Within r2SCAN, MoV3O8 (space group C2/m) is found to have a density of electronic states g(E) within roughly 0.4 eV on either side of the Fermi level of 0.414 states/eV per atom and a spin polarisation near the Fermi level of 94.14 %. Within vdW-DF-C09, Sn2Pt3Se10 (space group P-3m1) is found to have a density of electronic states g(E) within roughly 0.4 eV on either side of the Fermi level of 0.195 states/eV per atom.